DFT results

According to HSE06 hybrid DFT, the (001) surface plane of francium gallium sulfide (FrGaS2) (C2/c, #15) (film 5.4 angstroms in thickness) has a specific surface energy of 0.3 J/m^2.
According to r2SCAN meta-GGA, the (110) surface of Ir5InGa4 (P4/mmm) (4.2 Å film) has a specific surface energy of 1.7 J/m^2.